Relaxed structures from a DFT study of interstitial Cu at the Cd core of the 30° Shockley partial in CdTe (F-43m)

They can include metastable forms and reference structures, such as a clean host or a free molecule. Learned potentials proposed many of the starting structures, and made any amorphous part.

The defect in the dipole's cell (Cd288CuTe288, charge -1), relaxed in r2SCAN:
577
Lattice="24.8616 -22.7179 1.0841 23.4425 22.7179 -1.3517 0 0 18.5481" pbc="T T T"
Cd 33.179 11.873 -0.663
Cd 30.558 8.04 -0.554
Te 30.524 10.869 -0.556
Cd 17.084 11.757 -0.554
Te 27.893 7.086 -0.473
Cd 22.486 8.001 -0.463
Te 22.476 10.846 -0.492
Cd 25.152 11.803 -0.494
Te 17.122 14.615 -0.539
Te 25.17 14.642 -0.458
Cd 19.81 15.557 -0.46
Cd 27.848 15.612 -0.501
Te 19.878 18.403 -0.358
Te 27.894 18.445 -0.409
Cd 22.567 19.375 -0.351
Cd 25.515 0.47 -0.163
Cd 33.506 0.233 -0.118
Cd 17.445 0.376 -0.062
Te 20.356 -4.25 0.126
Cd 31.087 -3.361 0.09
Cd 23.015 -3.31 0.053
Te 36.63 -4.161 0.177
Cd 36.6 -7.036 0.302
Cd 15.043 -3.247 0.348
Te 17.767 -8.034 0.351
Cd 37.169 0.853 0.527
Cd 12.416 -7.076 0.622
Cd 39.353 -3.31 0.633
Te 9.736 -8.03 0.738
Te 12.398 -4.279 0.696
Cd 7.131 -3.278 0.857
Te 47.612 -0.5 0.886
Te 7.232 -0.446 0.971
Cd 44.965 0.466 0.973
Te 39.636 -0.5 1.074
Cd 4.597 0.505 1.099
Te 4.87 3.338 1.338
Cd 7.592 4.259 1.343
Cd 39.938 4.37 1.367
Te 7.654 7.112 1.443
Te 39.939 7.184 1.422
Te 13.115 3.181 1.615
Cd 10.372 7.988 1.55
Cd 34.542 8.137 1.635
Te 34.529 10.949 1.65
Cd 13.066 11.806 1.629
Te 37.296 3.483 1.724
Te 15.758 7.038 1.726
Te 31.925 7.057 1.742
Cd 15.773 4.171 1.776
Cd 18.438 7.976 1.811
Cd 26.529 8.029 1.84
Te 18.441 10.832 1.772
Te 26.504 10.866 1.821
Cd 21.121 11.777 1.825
Cd 29.177 11.826 1.763
Te 29.18 14.657 1.808
Te 21.268 3.303 1.921
Te 29.369 3.292 1.916
Cd 23.935 4.24 1.946
Cd 32.04 4.222 1.855
Te 23.859 7.08 1.86
Te 21.153 14.623 1.858
Cd 23.834 15.584 1.866
Cd 26.577 19.403 1.919
Cd 13.588 0.308 1.984
Te 23.894 18.424 1.96
Cd 29.514 0.462 2.144
Te 26.864 -0.49 2.166
Te 35.053 -0.448 2.168
Cd 21.505 0.474 2.158
Te 18.869 -0.485 2.251
Te 24.38 -4.254 2.377
Te 32.509 -4.255 2.414
Cd 27.05 -3.323 2.363
Te 21.706 -19.417 2.536
Cd 24.386 -18.447 2.459
Te 24.47 -15.608 2.541
Cd 27.156 -14.656 2.508
Te 27.178 -11.812 2.526
Cd 29.866 -10.879 2.537
Te 21.784 -8.026 2.546
Te 29.857 -8.03 2.487
Cd 24.455 -7.088 2.483
Cd 32.547 -7.11 2.535
Cd 19.006 -3.309 2.451
Cd 35.186 -3.269 2.454
Cd 19.177 -14.616 2.639
Te 35.245 -11.862 2.615
Cd 21.825 -10.854 2.577
Te 37.94 -8.04 2.635
Te 16.37 -4.286 2.632
Te 19.151 -11.796 2.678
Cd 16.42 -7.097 2.679
Cd 13.773 -10.852 2.861
Te 13.753 -8.039 2.923
Cd 40.64 -7.152 2.86
Te 40.7 -4.297 2.949
Cd 43.403 -3.359 3.046
Cd 11.12 -3.277 3.041
Cd 8.408 -7.073 3.063
Te 8.436 -4.255 3.156
Te 11.184 -0.472 3.332
Te 43.625 -0.517 3.281
Cd 8.576 0.539 3.271
Cd 41.001 0.516 3.343
Te 3.276 -0.474 3.415
Cd 0.629 0.483 3.482
Te 8.946 3.349 3.669
Te 41.211 3.328 3.671
Cd 38.594 8.114 3.747
Cd 11.717 4.181 3.864
Te 11.7 7.05 3.893
Te 35.899 7.237 3.948
Cd 35.903 4.438 3.974
Cd 14.396 7.961 4.04
Te 14.403 10.836 3.963
Cd 33.176 11.879 3.974
Te 17.208 3.283 4.137
Te 19.814 7.07 4.143
Cd 30.564 8.032 4.054
Te 22.477 10.852 4.147
Te 30.525 10.865 4.068
Cd 17.088 11.766 4.088
Cd 25.154 11.806 4.141
Te 17.122 14.624 4.099
Cd 27.85 15.614 4.133
Te 33.335 3.298 4.191
Cd 19.877 4.223 4.227
Cd 27.983 4.25 4.217
Te 27.895 7.084 4.151
Cd 22.49 8.008 4.174
Te 25.172 14.644 4.18
Cd 19.812 15.56 4.178
Te 27.896 18.447 4.225
Te 25.32 3.303 4.267
Te 19.879 18.408 4.277
Cd 22.572 19.373 4.288
Cd 33.519 0.462 4.359
Te 14.899 -0.505 4.494
Te 22.865 -0.479 4.486
Te 30.881 -0.504 4.461
Cd 25.513 0.472 4.469
Cd 17.518 0.473 4.57
Cd 28.404 -18.44 4.746
Te 28.426 -4.258 4.69
Cd 23.022 -3.309 4.691
Cd 31.11 -3.341 4.71
Te 25.708 -19.399 4.774
Te 28.49 -15.595 4.824
Cd 25.836 -10.869 4.845
Te 25.811 -8.029 4.804
Cd 28.49 -7.101 4.797
Te 20.367 -4.259 4.769
Te 36.621 -4.203 4.81
Cd 20.441 -18.436 4.878
Cd 31.19 -14.667 4.851
Cd 23.154 -14.647 4.866
Te 23.158 -11.811 4.893
Te 31.215 -11.814 4.859
Cd 33.916 -10.907 4.934
Te 33.918 -8.04 4.864
Cd 20.433 -7.084 4.869
Cd 36.602 -7.076 4.942
Cd 15.025 -3.282 4.949
Te 20.477 -15.604 4.952
Cd 17.803 -10.86 5.005
Te 17.771 -8.042 4.992
Te 15.124 -11.787 5.167
Cd 12.418 -7.084 5.258
Cd 39.325 -3.381 5.262
Te 9.733 -8.024 5.375
Te 12.392 -4.278 5.355
Cd 7.135 -3.281 5.486
Te 47.601 -0.501 5.527
Te 39.616 -0.515 5.643
Te 7.251 -0.447 5.598
Cd 44.955 0.467 5.603
Cd 4.613 0.506 5.74
Cd 12.493 0.305 5.83
Te 4.879 3.339 5.977
Cd 7.607 4.253 6.002
Cd 39.964 4.369 5.992
Te 7.659 7.108 6.089
Te 39.927 7.177 6.062
Cd 37.231 0.758 6.154
Te 13.033 3.172 6.183
Cd 10.381 7.967 6.233
Te 37.263 3.512 6.291
Cd 34.532 8.146 6.266
Te 34.527 10.956 6.286
Cd 13.064 11.8 6.271
Cd 15.744 4.079 6.434
Te 15.737 6.976 6.367
Te 31.896 7.117 6.394
Te 18.433 10.814 6.41
Cd 29.177 11.822 6.389
Te 29.178 14.653 6.441
Cd 31.935 4.292 6.455
Te 23.862 7.081 6.493
Cd 18.408 7.951 6.453
Cd 26.532 8.028 6.467
Te 26.504 10.863 6.454
Cd 21.113 11.767 6.466
Te 21.15 14.617 6.496
Cd 23.832 15.579 6.505
Te 21.273 3.302 6.559
Te 29.304 3.297 6.562
Cd 23.938 4.242 6.572
Te 23.895 18.421 6.599
Cd 26.581 19.398 6.557
Te 34.859 -0.51 6.747
Te 26.864 -0.488 6.795
Cd 21.505 0.472 6.786
Cd 29.516 0.469 6.754
Te 18.871 -0.48 6.88
Te 24.383 -4.254 7.016
Cd 27.054 -3.321 6.997
Cd 24.405 -18.443 7.106
Cd 27.159 -14.653 7.145
Te 29.855 -8.029 7.123
Cd 24.455 -7.089 7.12
Te 32.5 -4.256 7.053
Cd 35.2 -3.362 7.097
Cd 18.989 -3.307 7.07
Te 21.726 -19.42 7.192
Te 24.474 -15.605 7.18
Te 27.179 -11.81 7.163
Cd 21.822 -10.856 7.215
Cd 29.866 -10.877 7.172
Te 21.784 -8.028 7.187
Cd 32.544 -7.114 7.169
Cd 19.171 -14.623 7.277
Te 35.246 -11.875 7.264
Te 19.147 -11.802 7.317
Te 37.943 -8.047 7.281
Cd 16.419 -7.082 7.308
Te 16.354 -4.276 7.262
Cd 13.773 -10.848 7.494
Cd 40.64 -7.148 7.498
Te 13.755 -8.037 7.561
Te 40.694 -4.286 7.588
Cd 8.402 -7.071 7.703
Cd 43.406 -3.362 7.679
Cd 11.084 -3.216 7.673
Te 8.423 -4.256 7.795
Te 43.593 -0.515 7.908
Cd 8.647 0.433 7.911
Te 3.275 -0.476 8.047
Cd 40.973 0.508 7.97
Cd 0.626 0.481 8.118
Te 11.236 -0.483 8.16
Te 8.931 3.287 8.317
Te 41.186 3.319 8.309
Cd 38.586 8.114 8.392
Cd 11.703 4.04 8.523
Te 11.709 6.956 8.546
Cd 35.851 4.416 8.598
Te 35.895 7.217 8.568
Te 14.399 10.823 8.6
Cd 33.173 11.887 8.609
Cd 14.379 7.948 8.665
Cd 30.534 8.068 8.709
Te 30.515 10.893 8.712
Cd 17.084 11.762 8.721
Te 17.119 14.623 8.735
Te 17.201 3.233 8.783
Te 33.271 3.329 8.785
Te 19.814 7.057 8.774
Te 27.878 7.093 8.793
Cd 22.491 7.997 8.811
Te 22.479 10.843 8.782
Cd 25.157 11.798 8.779
Te 25.174 14.638 8.817
Cd 19.809 15.561 8.813
Cd 27.852 15.607 8.77
Te 25.29 3.299 8.908
Cd 19.856 4.205 8.859
Cd 27.94 4.261 8.866
Te 19.873 18.411 8.914
Te 27.897 18.441 8.864
Cd 22.568 19.375 8.922
Te 14.863 -0.556 8.965
Cd 33.469 0.518 9.023
Te 22.845 -0.485 9.121
Te 30.855 -0.506 9.087
Cd 25.49 0.469 9.089
Cd 17.446 0.378 9.213
Te 28.424 -4.261 9.326
Cd 23.01 -3.315 9.325
Te 25.712 -19.402 9.422
Cd 28.407 -18.441 9.383
Te 25.809 -8.033 9.441
Cd 28.489 -7.104 9.436
Te 20.351 -4.254 9.399
Cd 31.106 -3.342 9.358
Cd 20.427 -18.442 9.515
Te 28.486 -15.596 9.462
Cd 23.148 -14.653 9.504
Cd 31.182 -14.662 9.485
Te 23.155 -11.817 9.53
Te 31.212 -11.81 9.496
Cd 25.834 -10.873 9.483
Te 33.914 -8.03 9.503
Cd 20.425 -7.079 9.505
Te 36.622 -4.206 9.465
Te 20.469 -15.61 9.59
Cd 17.799 -10.858 9.641
Cd 33.91 -10.893 9.565
Te 17.763 -8.039 9.625
Cd 36.603 -7.085 9.586
Cd 15.044 -3.246 9.623
Te 15.119 -11.788 9.802
Cd 12.418 -7.075 9.897
Cd 39.328 -3.373 9.911
Te 9.734 -8.019 10.011
Te 12.399 -4.278 9.971
Cd 7.133 -3.278 10.131
Te 47.58 -0.497 10.157
Te 7.237 -0.446 10.246
Cd 44.928 0.467 10.24
Te 39.584 -0.503 10.281
Cd 4.603 0.504 10.375
Te 4.873 3.337 10.616
Cd 7.595 4.258 10.618
Cd 39.944 4.368 10.64
Te 7.655 7.111 10.718
Te 39.919 7.176 10.702
Cd 10.372 7.986 10.825
Cd 37.202 0.77 10.856
Te 13.119 3.182 10.889
Te 37.237 3.522 10.903
Cd 34.526 8.147 10.882
Te 34.525 10.957 10.915
Cd 13.067 11.798 10.91
Te 15.761 7.039 11.001
Te 31.886 7.131 11.026
Te 18.443 10.833 11.045
Cd 29.175 11.829 11.044
Cd 15.778 4.171 11.051
Cd 31.903 4.311 11.081
Te 23.859 7.077 11.137
Cd 18.441 7.976 11.086
Cd 26.529 8.027 11.119
Te 26.504 10.863 11.098
Cd 21.125 11.775 11.099
Te 21.154 14.623 11.128
Te 29.18 14.66 11.085
Cd 23.837 15.582 11.139
Te 21.267 3.3 11.198
Te 29.28 3.301 11.193
Cd 23.935 4.236 11.228
Te 23.894 18.423 11.231
Cd 26.58 19.399 11.191
Te 34.827 -0.522 11.342
Cd 13.593 0.309 11.262
Te 26.82 -0.499 11.42
Cd 21.504 0.472 11.434
Cd 29.455 0.472 11.359
Te 18.868 -0.487 11.526
Te 24.373 -4.262 11.648
Cd 27.044 -3.329 11.632
Cd 24.386 -18.447 11.744
Te 32.492 -4.261 11.698
Cd 19.005 -3.311 11.725
Te 21.702 -19.421 11.835
Te 24.466 -15.609 11.819
Cd 27.153 -14.658 11.784
Te 27.175 -11.815 11.802
Cd 29.862 -10.883 11.813
Te 21.778 -8.033 11.819
Te 29.85 -8.034 11.763
Cd 24.449 -7.095 11.756
Cd 32.54 -7.12 11.816
Cd 35.19 -3.372 11.755
Cd 19.164 -14.625 11.916
Te 35.245 -11.863 11.89
Cd 21.817 -10.862 11.85
Te 37.941 -8.047 11.926
Te 16.369 -4.288 11.906
Te 19.141 -11.805 11.952
Cd 16.42 -7.099 11.954
Cd 13.773 -10.855 12.136
Cd 40.639 -7.148 12.136
Te 13.753 -8.043 12.197
Te 40.687 -4.286 12.233
Cd 8.407 -7.07 12.34
Cd 43.397 -3.359 12.318
Cd 11.122 -3.276 12.316
Te 8.437 -4.252 12.432
Te 43.566 -0.51 12.543
Cd 8.579 0.539 12.547
Te 11.188 -0.471 12.607
Cd 40.943 0.53 12.621
Te 3.271 -0.476 12.683
Cd 0.624 0.481 12.743
Te 8.949 3.348 12.944
Te 41.137 3.332 12.972
Cd 38.584 8.103 13.045
Cd 11.719 4.181 13.138
Cd 35.837 4.442 13.225
Te 11.701 7.049 13.167
Te 35.883 7.239 13.189
Te 14.405 10.834 13.243
Cd 33.178 11.88 13.248
Cd 14.397 7.96 13.316
Te 17.212 3.282 13.414
Te 33.257 3.33 13.374
Te 19.817 7.069 13.418
Te 27.888 7.085 13.438
Cd 30.549 8.051 13.367
Te 22.479 10.85 13.421
Te 30.521 10.881 13.356
Cd 17.09 11.767 13.359
Cd 25.156 11.804 13.419
Te 17.122 14.625 13.371
Cd 19.813 15.561 13.448
Cd 27.851 15.612 13.412
Cd 19.882 4.221 13.507
Cd 27.971 4.252 13.534
Cd 22.493 8.006 13.453
Te 25.172 14.643 13.455
Te 19.877 18.408 13.543
Te 27.896 18.446 13.5
Cd 33.376 0.515 13.57
Te 25.312 3.298 13.557
Cd 22.569 19.376 13.557
Te 30.774 -0.517 13.686
Cd 25.513 0.468 13.749
Te 14.902 -0.504 13.772
Te 22.864 -0.483 13.762
Cd 17.522 0.472 13.848
Cd 28.403 -18.441 14.022
Te 20.365 -4.264 14.042
Te 28.409 -4.27 13.962
Cd 23.019 -3.313 13.964
Cd 31.09 -3.34 13.999
Te 25.708 -19.402 14.054
Te 28.489 -15.597 14.099
Cd 23.136 -14.657 14.142
Cd 31.189 -14.669 14.125
Te 31.214 -11.816 14.133
Cd 25.825 -10.878 14.12
Te 25.8 -8.039 14.078
Te 33.918 -8.041 14.142
Cd 20.43 -7.09 14.144
Cd 28.479 -7.111 14.074
Te 36.622 -4.189 14.115
Cd 20.385 -18.446 14.158
Te 20.456 -15.613 14.229
Te 23.146 -11.821 14.167
Cd 33.915 -10.908 14.208
Cd 36.598 -7.066 14.226
Cd 15.026 -3.281 14.224
Cd 17.799 -10.867 14.283
Te 17.768 -8.049 14.267
Te 15.121 -11.797 14.442
Cd 12.419 -7.084 14.532
Te 9.734 -8.023 14.65
Te 12.394 -4.278 14.629
Cd 39.338 -3.348 14.564
Cd 7.135 -3.282 14.762
Te 47.593 -0.498 14.784
Cd 44.944 0.471 14.849
Te 7.249 -0.448 14.871
Te 39.61 -0.511 14.95
Cd 4.611 0.504 15.008
Cd 12.495 0.304 15.106
Te 4.881 3.337 15.25
Cd 7.608 4.253 15.275
Cd 39.816 4.304 15.329
Te 39.901 7.13 15.347
Te 7.659 7.107 15.363
Te 13.033 3.171 15.457
Te 37.12 3.428 15.499
Cd 10.38 7.968 15.506
Cd 34.531 8.138 15.52
Cd 13.061 11.807 15.547
Te 15.737 6.975 15.642
Te 34.529 10.951 15.555
Cd 15.743 4.078 15.708
Cd 32.005 4.256 15.74
Te 31.908 7.088 15.674
Cd 18.407 7.951 15.726
Te 18.433 10.813 15.682
Te 26.505 10.864 15.736
Cd 21.112 11.768 15.737
Cd 29.178 11.824 15.682
Te 29.177 14.654 15.723
Te 21.277 3.301 15.841
Te 23.864 7.079 15.775
Cd 26.534 8.028 15.757
Te 21.148 14.618 15.767
Cd 23.83 15.582 15.777
Cd 26.578 19.4 15.829
Te 34.692 -0.502 15.862
Te 29.346 3.303 15.853
Cd 23.943 4.239 15.866
Te 23.892 18.424 15.869
Cd 29.516 0.475 16.026
Te 26.865 -0.489 16.078
Cd 21.515 0.47 16.069
Te 18.879 -0.479 16.158
Te 24.376 -4.259 16.29
Te 32.478 -4.269 16.329
Cd 18.991 -3.308 16.345
Cd 27.046 -3.324 16.271
Cd 37.437 0.563 16.283
Cd 24.379 -18.449 16.375
Cd 27.15 -14.66 16.418
Te 27.172 -11.817 16.437
Cd 29.859 -10.886 16.447
Te 29.845 -8.04 16.397
Cd 24.448 -7.095 16.395
Cd 32.533 -7.122 16.446
Cd 35.159 -3.314 16.383
Te 21.697 -19.418 16.459
Te 24.465 -15.611 16.452
Te 35.246 -11.875 16.538
Cd 21.81 -10.869 16.491
Te 21.777 -8.038 16.462
Te 16.356 -4.276 16.536
Cd 19.139 -14.648 16.559
Te 19.136 -11.822 16.593
Te 37.941 -8.042 16.56
Cd 16.42 -7.082 16.582
Cd 13.773 -10.848 16.769
Te 13.755 -8.037 16.834
Cd 40.641 -7.152 16.775
Te 40.702 -4.298 16.872
Cd 11.083 -3.217 16.947
Cd 8.404 -7.075 16.98
Cd 43.41 -3.369 16.955
Te 8.423 -4.259 17.07
Te 43.668 -0.532 17.179
Cd 8.644 0.432 17.185
Te 3.273 -0.475 17.315
Cd 41.027 0.395 17.319
Cu 35.453 1.788 17.289
Te 11.233 -0.484 17.434
Cd 0.622 0.481 17.378
Te 8.929 3.286 17.592
Te 41.147 3.26 17.584
Cd 38.595 8.128 17.669
Cd 11.701 4.04 17.797
Te 11.707 6.955 17.819
Te 35.896 7.265 17.841
Cd 14.377 7.948 17.938
Te 14.398 10.822 17.872
Te 33.404 3.23 18.026
Cd 36.052 4.492 17.962
Te 19.811 7.058 18.048
Te 17.199 3.232 18.057
Cd 19.852 4.206 18.133
Te 14.862 -0.557 18.237
Te 25.321 3.301 18.193
Cd 27.979 4.253 18.16
Te 22.864 -0.479 18.404
Te 30.829 -0.524 18.376
Te 28.406 -4.274 18.601
Te 25.707 -19.402 18.683
Cd 28.403 -18.442 18.652
Te 28.486 -15.597 18.734
Te 25.802 -8.041 18.715
Cd 28.482 -7.115 18.711
Cd 20.363 -18.46 18.782
Cd 23.137 -14.663 18.776
Cd 31.182 -14.66 18.758
Te 23.149 -11.825 18.803
Te 31.215 -11.808 18.769
Cd 25.827 -10.88 18.757
Cd 33.913 -10.886 18.839
Te 33.922 -8.024 18.773
Cd 20.429 -7.075 18.78
Te 20.461 -15.625 18.862
Cd 17.806 -10.851 18.915
Te 15.127 -11.775 19.077
